DFT results

an optimally tuned hybrid (PBE-based) predicts that ZnIr2Se4 (Fd-3m) has a tuned short-range Hartree–Fock exchange fraction of 13.2 % and a spread Ω of the Wannier function used in the optimal tuning of 1.42 Å².
an optimally tuned hybrid (PBE-based) gives vacancy-ordered double perovskite Cs2HfBr6 (Fm-3m) a tuned short-range Hartree–Fock exchange fraction of 44.9 % and a spread Ω of the Wannier function used in the optimal tuning of 2.04 Å².
an optimally tuned hybrid (PBE-based) predicts that V2O3(SeO4)2 (C2/c) has a tuned short-range Hartree–Fock exchange fraction of 29.1 % and a spread Ω of the Wannier function used in the optimal tuning of 1.54 Å².
an optimally tuned hybrid (PBE-based) gives TaBO4 (I41/amd) a tuned short-range Hartree–Fock exchange fraction of 27.0 % and a spread Ω of the Wannier function used in the optimal tuning of 0.98 Å².
an optimally tuned hybrid (PBE-based) gives Li2CdCl4 (Cmmm) a tuned short-range Hartree–Fock exchange fraction of 41.8 % and a spread Ω of the Wannier function used in the optimal tuning of 1.71 Å².
an optimally tuned hybrid (PBE-based) gives Ruddlesden–Popper NaLaTiO4 a tuned short-range Hartree–Fock exchange fraction of 22.2 % and a spread Ω of the Wannier function used in the optimal tuning of 1.51 Å².
an optimally tuned hybrid (PBE-based) gives Tl2MoO4 (thallous molybdate) (C2) a tuned short-range Hartree–Fock exchange fraction of 54.4 % and a spread Ω of the Wannier function used in the optimal tuning of 2.18 Å².
an optimally tuned hybrid (PBE-based) gives half-Heusler ZrIrSb a tuned short-range Hartree–Fock exchange fraction of 16.3 % and a spread Ω of the Wannier function used in the optimal tuning of 4.72 Å².
an optimally tuned hybrid (PBE-based) gives Mg14ZnO15 (I4/m) a tuned short-range Hartree–Fock exchange fraction of 34.7 % and a spread Ω of the Wannier function used in the optimal tuning of 0.89 Å².
an optimally tuned hybrid (PBE-based) predicts that La2O2Te (lanthanum oxytelluride) (I4/mmm) has a tuned short-range Hartree–Fock exchange fraction of 31.9 % and a spread Ω of the Wannier function used in the optimal tuning of 3.46 Å².
an optimally tuned hybrid (PBE-based) gives Zn2Ga2S5 (P-4) a tuned short-range Hartree–Fock exchange fraction of 29.0 % and a spread Ω of the Wannier function used in the optimal tuning of 2.05 Å².
an optimally tuned hybrid (PBE-based) predicts that KBaScGe2O7 (Cc) has a tuned short-range Hartree–Fock exchange fraction of 28.7 % and a spread Ω of the Wannier function used in the optimal tuning of 0.99 Å².
an optimally tuned hybrid (PBE-based) predicts that NaGe2N3 (Cmc2_1) has a tuned short-range Hartree–Fock exchange fraction of 23.8 % and a spread Ω of the Wannier function used in the optimal tuning of 1.45 Å².
an optimally tuned hybrid (PBE-based) gives Cs3Mg(PH2)2(PO4) (P-1) a tuned short-range Hartree–Fock exchange fraction of 45.9 % and a spread Ω of the Wannier function used in the optimal tuning of 3.08 Å².